Simulation summary

PaGe₃ in Pm3̄m, #221 by r2SCAN meta-GGA -> atomic volume 19.2 Å³ per atom
Mg₂BeSi₃P₆ in I4̄2d, #122 by r2SCAN meta-GGA -> atomic volume 19.5 Å³ per atom